Crystal & Space group & Theory & Compression modulus [GPa] \\
\hline
Co4Pt5Cu & P4/mmm & r²SCAN & 229 \\
In5B3As5Sb3 & No. 160 & PET-OMAD-S (machine-learned potential) & 55 \\
V8Re & No. 139 & PET-OMat-S (machine-learned potential) & 187 \\
Hg5ZnS4Te2 & No. 156 & Stillinger-Weber (force field) & 65 \\
Mg2Ga2S2Se3 & No. 164 & SevenNet-l3i5+D3(BJ) (machine-learned potential) & 42 \\
Y3Au2Cu3 & P-62m & PET-OMat-S (machine-learned potential) & 79 \\
ZnPtF6 & No. 148 & PBEsol & 37 \\
K2MnFeC6N6 & No. 225 & SevenNet-0 (machine-learned potential) & 79 \\